Simulation summary

## rhombohedral ordered Ta0.25Nb0.75C (R-3m)
GGA-PBEsol results
average DOS within approximately ±0.2 eV of the Fermi level: 0.358 states/eV per atom
Voigt–Reuss–Hill shear modulus: 221.1 GPa
VRH Young's modulus: 541.2 GPa
C11: 607.1 GPa
C12: 166.6 GPa
C13: 206.4 GPa

## monoclinic ordered NiGe0.25Si0.75 (Pm), +1.6% biaxial strain in the (001) plane
GGA-PBE results
average DOS within approximately ±0.2 eV of the Fermi level: 0.281 states/eV per atom
strain-induced change in total energy: 4.899 meV atom⁻¹
average in-plane stress (tensile positive): 3.823 GPa

## orthorhombic PtNiSi2 (Pmn2_1)
GGA-PBE results
average DOS within approximately ±0.2 eV of the Fermi level: 0.265 states/eV per atom

## tetragonal Li3SeS2 (P4/mmm), at 15 GPa
revPBE+D3(BJ) results
average DOS within approximately ±0.2 eV of the Fermi level: 0.244 states/eV per atom

## NaAgSe (Pmmm), at 15 GPa
LDA (VWN) results
average DOS within approximately ±0.2 eV of the Fermi level: 0.270 states/eV per atom

## Mo (Im-3m)
r2SCAN+rVV10 results
average DOS within approximately ±0.2 eV of the Fermi level: 0.566 states/eV per atom
average v_F: 8.359 10⁵ m/s
Voigt–Reuss–Hill shear modulus: 131.3 GPa
VRH Young's modulus: 340.2 GPa
C11: 501.8 GPa
C12: 164.8 GPa
measured: shear modulus = 120 GPa (polycrystal, arc-cast), Young's modulus = 320 GPa (fiber), C11 = 463.7 GPa (single crystal, 273 K), C12 = 173 GPa (bcc)

## PdCu5 (C2/m), +1.6% biaxial strain in the (010) plane
GGA-PBEsol results
average DOS within approximately ±0.2 eV of the Fermi level: 0.333 states/eV per atom

## hexagonal Li2AuAgSn2 (P-6m2), +2% biaxial strain in the (0001) plane, other dimensions held
GGA-PBE results
average DOS within approximately ±0.2 eV of the Fermi level: 0.270 states/eV per atom